Simulation summary

At the PBEsol level, a (110)-oriented surface of tetragonal Y<sub>2</sub>RuNi (space group P4/mmm, No. 123) (7.1 Å thick layer) shows a mean distance to the closest neighbouring atom of 2.815 Å, a film thickness measured between the outermost atomic centers of 4.845 Å and a minimum interatomic distance of 2.737 Å.

According to PBEsol, BaAu2Sn (space group P63/mmc) has a K<sub>0</sub> of 52 GPa.

According to HISS, the (110) surface of Y2ZnAl (space group Fm-3m) (5.0 Å film) has a calculated energy gap of 0.00 eV.

At the HSE06 level, a (001)-oriented surface of tetragonal La<sub>2</sub>Sb (space group P4/nmm, No. 129) (9.0 Å thick layer) shows a N(E) within ~0.2 eV of E<sub>F</sub> of 1.072 states/eV per atom.

According to r2SCAN, tetragonal ordered Ni<sub>3</sub>In<sub>0.5</sub>Ga<sub>0.5</sub> (space group P4/mmm, No. 123) has a calculated energy gap of 0.00 eV.

According to OFR2, a neutral Au antisite on the Bi site in cubic AuNiBi (space group F-43m, No. 216) (supercell of 24 atoms) has a N(E) within ~0.4 eV of E<sub>F</sub> of 0.614 states/eV per atom.

According to r2SCAN, a neutral Al antisite on the Pt site in orthorhombic RhPtAl<sub>2</sub> (space group Cmmm, No. 65) (supercell of 32 atoms) has a N(E) within ~0.4 eV of E<sub>F</sub> of 0.314 states/eV per atom.

According to PET-OMat-S (machine-learned potential), a neutral Si-on-Cr antisite in CrSi2 (space group Fddd) (36-atom cell, Si-rich) has a defect formation energy of 3.57 eV.